Calculated properties

Within DFT (r2SCAN), Zn3Mo2N4 [R3m] is found to have a ρ of 7.47 g/cm^3, an E_hull (compound itself excluded from the hull) of 81 meV atom⁻¹ and an atomisation energy per atom of 4.18 eV/atom.

Ti₂Li₂K₃F₁₁ [Immm, #71] was studied in r2SCAN+U, where its ρ equals 2.83 g/cm^3 and its E_hull (compound itself excluded from the hull) equals 34 meV atom⁻¹.

Within r2SCAN+rVV10, PtY₂P₂S [P4/nmm, #129] is found to have a ρ of 6.48 g/cm^3, an E_hull (compound itself excluded from the hull) of 332 meV atom⁻¹, an atomisation energy per atom of 5.57 eV/atom and a density of states at the Fermi level of 0.31 per eV per atom.

Within DFT (r2SCAN), WZn₃O₆ [C2/c, #15] is found to have a ρ of 6.91 g/cm^3, an E_hull (compound itself excluded from the hull) of 41 meV atom⁻¹ and an atomisation energy per atom of 4.84 eV/atom.

Within r2SCAN+U+rVV10, CoSbO3 [P-3] is found to have a ρ of 5.86 g/cm^3 and an E_hull (compound itself excluded from the hull) of 46 meV atom⁻¹.

Within DFT (r2SCAN), Cu₂SrBa₃Se₄ [P1, #1] is found to have a ρ of 5.18 g/cm^3, an E_hull (compound itself excluded from the hull) of 63 meV atom⁻¹, an atomisation energy per atom of 4.43 eV/atom and a density of states at the Fermi level of 0.06 per eV per atom.

SrCaSi [Pnma] was studied in DFT (r2SCAN), where its ρ equals 2.56 g/cm^3, its E_hull (compound itself excluded from the hull) equals 61 meV atom⁻¹ and its atomisation energy per atom equals 3.34 eV/atom.

Within r2SCAN+rVV10, LaIrS3 [Pnma] is found to have a ρ of 7.31 g/cm^3, an E_hull (compound itself excluded from the hull) of 7 meV atom⁻¹ and an atomisation energy per atom of 5.73 eV/atom.

ZrAu₄O₄ [I4̄m2, #119] was studied in DFT (r2SCAN), where its ρ equals 11.30 g/cm^3, its E_hull (compound itself excluded from the hull) equals 251 meV atom⁻¹ and its atomisation energy per atom equals 4.47 eV/atom.

When FeCl2 (CdCl2 type, R-3m) is measured, the density is 3.16 g/cm³ (artificial material). Within r2SCAN+U+rVV10, FeCl₂ (ferrous chloride) [P3̄m1, #164] is found to have a ρ of 3.25 g/cm^3.

Within DFT (r2SCAN), Zr₃MnN₅ [P2/m, #10] is found to have a ρ of 5.47 g/cm^3 and an atomisation energy per atom of 6.42 eV/atom.

Nb₃K₂SbO₁₁ [P1, #1] was studied in DFT (r2SCAN), where its ρ equals 5.11 g/cm^3, its E_hull (compound itself excluded from the hull) equals 13 meV atom⁻¹ and its atomisation energy per atom equals 5.75 eV/atom.